With MS2, we obtain for Zr2SrBaO6 (Cmmm) a calculated minimum vertical band gap of 3.731 eV.

Calculations on AlGaO3 (Pm-3m) with r2SCAN meta-GGA yield a K_0 of 190 GPa.

Calculations on Cd2SeTe (P-6m2) (P = 4.5 GPa) with DFT (PBE) yield a lattice parameter along the a axis of 4.082 angstrom, a lattice parameter c of 6.796 angstrom, a crystallographic density D_x of 7.305 g cm⁻³, a mean nearest-neighbour distance of 2.879 angstrom, a shortest Te–neighbor distance in the first coordination shell of 2.960 angstrom and a maximum distance from Te to its first-shell neighbors of 2.960 angstrom.

With DFT (PBE), we obtain for Al2Au (Fm-3m) (lattice fixed to that of AuGa2) a mean nearest-neighbour distance of 2.687 angstrom and a mean distance d_avg of the 4 nearest atoms from the Al site of 2.687 angstrom.

Calculations on Co6ZrGe3Si3 (P-6m2) with r2SCAN meta-GGA yield a V/N of 12.4 Å^3/atom.

With PET-OMat-S (machine-learned potential), we obtain for Al9MoTaTi (Fmm2) a formation energy of -0.35 eV per atom.

Calculations on Sn5Si3 (P3m1) (-1.5% (0001) biaxial strain) with MACE-MPA-0 (machine-learned potential) yield a V/N of 28.9 Å^3/atom.

With rSCAN, we obtain for Hg2AsI (R3m) an average DOS within approximately ±0.2 eV of the Fermi level of 0.058 states/eV per atom.